Simulation summary

ScZrTi in Cmcm by r2SCAN meta-GGA => Sc 3d PDOS at EF (states/eV/Sc atom) 0.94, Zr 4d PDOS at EF (states/eV/Zr atom) 0.76, Ti 3d PDOS at EF (states/eV/Ti atom) 0.91